Relaxed structures from a DFT study of W substituting for Al at the Σ5 (310)[001] symmetric tilt grain boundary in L12 Al3Sc

They can include metastable forms and reference structures, such as a clean host or a free molecule. Learned potentials proposed many of the starting structures, and made any amorphous part.

A bicrystal and its third vector (Al131Sc44W), relaxed in r2SCAN:
176
Lattice="8.1732 0 0 4.0866 12.923 0.003 0 0.0067 29.1249" pbc="T T T"
Al 3.064 8.681 0.649
Al 7.152 8.681 0.649
Al 3.065 2.185 0.864
Al 7.151 2.185 0.864
Al 1.021 0.281 1.241
Al 5.108 0.283 1.246
Al 5.108 6.674 1.205
Al 9.195 6.672 1.208
Al 3.064 4.717 1.86
Al 7.151 4.717 1.86
Sc 7.15 11.267 1.944
Sc 11.239 11.267 1.945
Al 5.108 9.312 2.427
Al 9.195 9.312 2.431
Al 1.021 2.928 2.501
Al 5.108 2.924 2.503
Sc 3.065 7.358 3.214
Sc 7.151 7.358 3.214
Al 3.067 0.921 3.254
Al 7.149 0.921 3.254
Al 9.195 11.91 3.849
Al 5.108 5.433 3.852
Al 9.195 5.435 3.853
Al 5.108 11.908 3.85
Sc 3.064 3.522 4.534
Sc 7.152 3.522 4.534
Al 7.151 9.951 4.488
Al 11.238 9.951 4.488
Al 1.021 1.567 5.149
Al 5.108 8.019 5.145
Al 9.195 8.019 5.144
Al 5.108 1.567 5.153
Al 3.064 6.085 5.811
Al 7.152 6.085 5.811
Sc 7.15 12.545 5.786
Sc 11.239 12.545 5.786
Al 5.108 10.598 6.434
Al 9.195 10.598 6.432
Al 5.108 4.153 6.467
Al 9.195 4.155 6.468
Al 3.064 2.206 7.105
Al 7.152 2.206 7.105
Sc 3.066 8.658 7.104
Sc 7.15 8.658 7.104
Al 1.021 0.269 7.73
Al 5.108 0.268 7.73
Al 5.108 6.724 7.742
Al 9.195 6.726 7.741
Sc 3.063 4.789 8.417
Sc 7.153 4.789 8.417
Al 7.157 11.246 8.371
Al 11.232 11.246 8.371
Al 5.108 9.297 9.041
Al 9.195 9.29 9.041
Al 1.021 2.845 9.058
Al 5.108 2.846 9.061
Sc 3.071 0.895 9.661
Sc 7.145 0.895 9.661
Al 3.062 7.361 9.741
Al 7.154 7.361 9.741
Al 5.108 11.903 10.301
Al 9.195 11.892 10.344
Al 5.108 5.462 10.355
Al 9.195 5.472 10.361
Sc 7.156 9.952 10.912
Sc 11.233 9.952 10.912
Al 3.066 3.435 11.008
Al 7.15 3.435 11.008
Al 1.021 1.506 11.639
Al 5.108 1.49 11.662
Al 5.108 8.063 11.756
Al 9.195 8.066 11.763
Al 7.139 12.477 12.3
Al 11.25 12.476 12.301
Sc 3.071 6.023 12.364
Sc 7.145 6.023 12.364
Al 5.108 4.022 12.676
Al 9.195 4.038 12.684
Al 5.108 10.656 12.789
Al 9.194 10.642 12.905
Sc 3.063 2.222 13.787
Sc 7.152 2.222 13.787
Al 1.021 0.175 14.023
Al 5.108 0.117 14.073
Al 9.195 6.741 14.202
Al 5.108 6.823 14.182
Sc 3.029 8.968 14.181
Sc 7.187 8.968 14.181
Al 5.108 4.245 15.209
Al 9.194 4.199 15.224
Al 5.108 10.752 15.453
W 9.195 10.781 15.594
Al 3.079 6.251 15.767
Al 7.137 6.251 15.767
Al 7.185 12.575 15.773
Al 11.204 12.575 15.773
Al 5.108 8.216 16.427
Al 9.195 8.244 16.418
Sc 1.021 1.616 16.491
Sc 5.108 1.638 16.497
Al 3.059 3.605 16.992
Al 7.156 3.605 16.992
Al 7.159 10.038 17.085
Al 11.23 10.038 17.086
Sc 9.195 5.599 17.749
Sc 5.108 5.554 17.78
Al 5.108 12.013 17.833
Al 9.195 12.021 17.859
Al 3.057 1.027 18.415
Al 7.159 1.027 18.415
Al 3.071 7.516 18.388
Al 7.145 7.516 18.388
Al 1.021 2.985 19.026
Al 5.108 2.981 19.043
Sc 5.108 9.426 19.081
Sc 9.195 9.423 19.081
Al 3.058 4.922 19.692
Al 7.158 4.922 19.692
Al 7.14 11.37 19.731
Al 11.249 11.37 19.731
Sc 5.108 0.39 20.349
Sc 1.021 0.403 20.37
Al 5.108 6.866 20.362
Al 9.195 6.859 20.367
Al 3.066 2.341 20.983
Al 7.15 2.34 20.983
Al 3.064 8.781 21.026
Al 7.152 8.781 21.026
Sc 5.108 4.288 21.652
Sc 9.194 4.279 21.656
Al 5.108 10.724 21.665
Al 9.195 10.724 21.671
Al 3.063 6.216 22.297
Al 7.153 6.216 22.297
Al 7.152 12.669 22.291
Al 11.237 12.669 22.291
Al 1.021 1.696 22.926
Al 5.108 1.695 22.922
Sc 5.108 8.146 22.979
Sc 9.194 8.147 22.982
Al 3.065 3.647 23.595
Al 7.151 3.647 23.595
Al 7.151 10.088 23.623
Al 11.238 10.088 23.623
Sc 5.108 12.045 24.222
Sc 9.195 12.043 24.23
Al 5.108 5.579 24.293
Al 9.195 5.579 24.298
Al 3.065 1.041 24.855
Al 7.151 1.041 24.855
Al 3.065 7.47 24.917
Al 7.151 7.47 24.917
Sc 1.021 2.981 25.462
Sc 5.108 2.984 25.462
Al 5.108 9.498 25.565
Al 9.195 9.501 25.568
Al 7.151 11.418 26.201
Al 11.238 11.418 26.201
Al 3.064 4.876 26.317
Al 7.152 4.876 26.317
Al 1.021 0.461 26.869
Al 5.108 0.462 26.872
Sc 5.108 6.915 26.919
Sc 9.195 6.919 26.919
Al 3.066 8.903 27.24
Al 7.15 8.903 27.24
Al 3.065 2.274 27.34
Al 7.151 2.274 27.34
Sc 5.108 10.712 28.349
Sc 9.195 10.711 28.349
Al 7.152 12.754 28.579
Al 11.237 12.754 28.579
Sc 5.108 4.007 28.694
Sc 9.195 4.002 28.698
Al 3.064 6.138 28.744
Al 7.152 6.138 28.744

A bicrystal and its third vector (Al65Sc22W), relaxed in r2SCAN:
88
Lattice="4.0866 0 0 0 12.923 0.0004 0 0.0008 29.147" pbc="T T T"
Al 3.065 8.685 0.652
Al 3.065 2.183 0.868
Al 1.021 0.285 1.243
Al 1.022 6.679 1.21
Al 3.065 4.72 1.865
Sc 3.065 11.274 1.947
Al 1.021 9.317 2.43
Al 1.021 2.93 2.508
Sc 3.065 7.361 3.219
Al 3.065 0.925 3.261
Al 1.022 5.438 3.858
Al 1.021 11.913 3.854
Sc 3.065 3.525 4.54
Al 3.065 9.956 4.492
Al 1.021 8.023 5.15
Al 1.022 1.569 5.16
Al 3.065 6.089 5.817
Sc 3.065 12.548 5.792
Al 1.022 10.602 6.44
Al 1.022 4.156 6.476
Al 3.065 2.208 7.111
Sc 3.065 8.663 7.108
Al 1.022 0.269 7.738
Al 1.022 6.728 7.749
Sc 3.065 4.791 8.425
Al 3.065 11.248 8.383
Al 1.022 9.297 9.049
Al 1.022 2.845 9.067
Sc 3.065 0.9 9.662
Al 3.065 7.365 9.748
Al 1.022 5.466 10.365
Al 1.022 11.901 10.355
Sc 3.065 9.95 10.926
Al 3.065 3.434 11.015
Al 1.022 1.482 11.663
Al 1.022 8.063 11.765
Al 3.065 12.484 12.292
Sc 3.065 6.021 12.365
Al 1.022 4.024 12.691
Al 1.021 10.63 12.917
Sc 3.065 2.215 13.792
Al 1.022 0.112 14.08
Al 1.022 6.747 14.204
Sc 3.065 8.969 14.213
Al 1.022 4.189 15.234
W 1.022 10.764 15.614
Al 3.065 6.227 15.775
Al 3.065 12.549 15.763
Al 1.022 8.224 16.436
Sc 1.022 1.596 16.508
Al 3.065 3.589 17.013
Al 3.065 10.051 17.143
Sc 1.022 5.572 17.768
Al 1.022 12.016 17.892
Al 3.065 1.022 18.443
Al 3.065 7.51 18.398
Al 1.022 2.978 19.045
Sc 1.022 9.423 19.097
Al 3.065 4.919 19.698
Al 3.065 11.368 19.776
Sc 1.022 0.394 20.393
Al 1.022 6.859 20.381
Al 3.065 2.336 21
Al 3.065 8.773 21.05
Sc 1.022 4.278 21.665
Al 1.022 10.713 21.695
Al 3.065 6.21 22.315
Al 3.065 12.663 22.316
Al 1.022 1.691 22.948
Sc 1.022 8.135 23.004
Al 3.065 3.642 23.615
Al 3.065 10.078 23.649
Al 1.022 5.572 24.315
Sc 1.022 12.038 24.251
Al 3.065 1.034 24.882
Al 3.065 7.463 24.941
Sc 1.022 2.976 25.487
Al 1.022 9.491 25.591
Al 3.065 11.409 26.226
Al 3.065 4.869 26.34
Al 1.022 0.453 26.897
Sc 1.022 6.906 26.943
Al 3.065 8.894 27.264
Al 3.065 2.266 27.365
Sc 1.021 10.704 28.374
Al 3.065 12.744 28.603
Sc 1.022 3.992 28.724
Al 3.065 6.128 28.769
